Task: estimate the HSE06 on r²SCAN geometries result for an H atom (neighbours In at 1.85 Å (which has 4 O); nearest O at 2.55 and 2.62 Å) with the most spin in its sphere at interstitial H (charge 0; as H on metal; nearest metals In at 1.8 Å, Ga at 3.0 Å, Ga at 3.6 Å, Zn at 3.6 Å and Zn at 4.3 Å) in low-density non-crystalline InGaZnO₄ (mass density 4.75 g/cm³) (remark: a learned potential made the glass; the structure isn't a minimum in HSE06; this form is never the stable one in HSE06).
Answer: isotropic hyperfine coupling a_iso(¹H) 965 MHz, principal ¹H hyperfine coupling constant of least magnitude 963 MHz, principal value of A(¹H) with the second-largest magnitude 966 MHz and principal hyperfine parameter A_ii of ¹H (largest in magnitude) 967 MHz